{"compound": "ordered PbS₀.₅Se₀.₅", "space_group": "No. 166", "system": "neutral sulfur vacancy (V_S), 28-atom cell", "method": "GGA-PBE", "mean outward relaxation of the nearest neighbours around the defect [Å]": -0.014, "greatest distance moved by any host atom [Å]": 0.071}
{"compound": "Cu2O", "space_group": "Pn-3m", "system": "neutral Cu vacancy, 24-atom cell", "method": "r²SCAN", "mean outward relaxation of the nearest neighbours around the defect [Å]": -0.113, "greatest distance moved by any host atom [Å]": 0.113}
{"compound": "HfCo2", "space_group": "Fd-3m", "system": "neutral Hf vacancy, 24-atom cell", "method": "GGA-PBEsol", "mean outward relaxation of the nearest neighbours around the defect [Å]": -0.041, "greatest distance moved by any host atom [Å]": 0.425}
{"compound": "BiSb₇", "space_group": "No. 160", "system": "neutral antimony vacancy (V_Sb) (site 2 of 3), 32-atom cell", "method": "r²SCAN", "mean outward relaxation of the nearest neighbours around the defect [Å]": -0.021, "greatest distance moved by any host atom [Å]": 0.179}
{"compound": "ScGaN2", "space_group": "R-3m", "system": "neutral N-on-Ga antisite, 28-atom cell", "method": "GGA-PBEsol", "mean outward relaxation of the nearest neighbours around the defect [Å]": 0.098, "greatest distance moved by any host atom [Å]": 0.288}
{"compound": "FePt4Ni3", "space_group": "P-4m2", "system": "neutral Fe-on-Ni antisite (next to 4 Ni and 8 Pt), 32-atom cell", "method": "LDA", "mean outward relaxation of the nearest neighbours around the defect [Å]": -0.004, "greatest distance moved by any host atom [Å]": 0.009}
{"compound": "Al₂CoNi", "space_group": "No. 44", "system": "neutral cobalt vacancy (V_Co) (site 1 of 3), 24-atom cell", "method": "GGA-PBE", "mean outward relaxation of the nearest neighbours around the defect [Å]": -0.054, "greatest distance moved by any host atom [Å]": 0.067}
{"compound": "willemite-II trisilicon tetranitride", "space_group": "No. 220", "system": "neutral silicon vacancy (V_Si), 28-atom cell", "method": "LDA", "mean outward relaxation of the nearest neighbours around the defect [Å]": 0.126, "greatest distance moved by any host atom [Å]": 0.163}
{"compound": "MgZnSiO4", "space_group": "Imma", "system": "neutral Zn vacancy, 28-atom cell", "method": "r²SCAN", "mean outward relaxation of the nearest neighbours around the defect [Å]": 0.089, "greatest distance moved by any host atom [Å]": 0.137}
{"compound": "Ga5P4As", "space_group": "Cm", "system": "neutral P vacancy (site 4 of 4), 30-atom cell", "method": "GGA-PBEsol", "mean outward relaxation of the nearest neighbours around the defect [Å]": -0.187, "greatest distance moved by any host atom [Å]": 0.534}
{"compound": "ordered AlP₀.₂As₀.₈", "space_group": "No. 8", "system": "neutral aluminum vacancy (V_Al) (site 4 of 5), 30-atom cell", "method": "GGA-PBE", "mean outward relaxation of the nearest neighbours around the defect [Å]": -0.171, "greatest distance moved by any host atom [Å]": 0.180}
{"compound": "half-Heusler ScNiSb", "space_group": "F-43m", "system": "neutral Ni-on-Sc antisite, 24-atom cell", "method": "GGA-PBEsol", "mean outward relaxation of the nearest neighbours around the defect [Å]": -0.025, "greatest distance moved by any host atom [Å]": 0.051}
{"compound": "AsGa₆P₅", "space_group": "No. 25", "system": "neutral phosphorus vacancy (V_P) (site 1 of 3), 24-atom cell", "method": "GGA-PBE", "mean outward relaxation of the nearest neighbours around the defect [Å]": -0.160, "greatest distance moved by any host atom [Å]": 0.627}
{"compound": "BaSSb₂Ti₂", "space_group": "No. 123", "system": "neutral barium vacancy (V_Ba), 24-atom cell", "method": "GGA-PBEsol", "mean outward relaxation of the nearest neighbours around the defect [Å]": -0.090, "greatest distance moved by any host atom [Å]": 0.876}
{"compound": "tungsten mononitride (WN)", "space_group": "No. 194", "system": "neutral nitrogen vacancy (V_N), 32-atom cell", "method": "GGA-PBEsol", "mean outward relaxation of the nearest neighbours around the defect [Å]": -0.030, "greatest distance moved by any host atom [Å]": 0.042}
{"compound": "Ba₂O₆SnTi", "space_group": "No. 225", "system": "neutral barium vacancy (V_Ba), 30-atom cell", "method": "GGA-PBE", "mean outward relaxation of the nearest neighbours around the defect [Å]": 0.043, "greatest distance moved by any host atom [Å]": 0.121}
{"compound": "rhombohedral chromic chloride", "space_group": "No. 148", "system": "neutral chromium vacancy (V_Cr), 32-atom cell", "method": "r2SCAN+rVV10", "mean outward relaxation of the nearest neighbours around the defect [Å]": 0.067, "greatest distance moved by any host atom [Å]": 0.165}
{"compound": "Al₅Cu", "space_group": "No. 65", "system": "neutral copper vacancy (V_Cu), 36-atom cell", "method": "GGA-PBEsol", "mean outward relaxation of the nearest neighbours around the defect [Å]": -0.005, "greatest distance moved by any host atom [Å]": 0.024}
{"compound": "S₇SeTaW₃", "space_group": "No. 156", "system": "neutral antisite sulfur on the tungsten sublattice (S_W) (site 1 of 3), 36-atom cell", "method": "PBE+D3(BJ)", "mean outward relaxation of the nearest neighbours around the defect [Å]": 0.058, "greatest distance moved by any host atom [Å]": 0.102}
{"compound": "CuIn₂LiTe₄", "space_group": "No. 82", "system": "neutral antisite lithium on the copper sublattice (Li_Cu), under +2% of biaxial strain in the (001) plane, 32-atom cell", "method": "GGA-PBEsol", "mean outward relaxation of the nearest neighbours around the defect [Å]": 0.124, "greatest distance moved by any host atom [Å]": 0.126}
{"compound": "CuAu-ordered InGaSb2", "space_group": "P-4m2", "system": "neutral In-on-Ga antisite, 32-atom cell", "method": "GGA-PBE", "mean outward relaxation of the nearest neighbours around the defect [Å]": 0.133, "greatest distance moved by any host atom [Å]": 0.133}
{"compound": "GeN₂OSi", "space_group": "No. 1", "system": "neutral antisite silicon on the germanium sublattice (Si_Ge), 30-atom cell", "method": "r²SCAN", "mean outward relaxation of the nearest neighbours around the defect [Å]": -0.100, "greatest distance moved by any host atom [Å]": 0.182}
{"compound": "Ge₇Si₅", "space_group": "No. 156", "system": "neutral germanium vacancy (V_Ge) (site 4 of 7), 48-atom cell", "method": "r²SCAN", "mean outward relaxation of the nearest neighbours around the defect [Å]": -0.165, "greatest distance moved by any host atom [Å]": 0.202}
{"compound": "hexagonal yttrium disilicide", "system": "neutral silicon vacancy (V_Si), 24-atom cell", "method": "GGA-PBEsol", "mean outward relaxation of the nearest neighbours around the defect [Å]": -0.172, "greatest distance moved by any host atom [Å]": 0.172}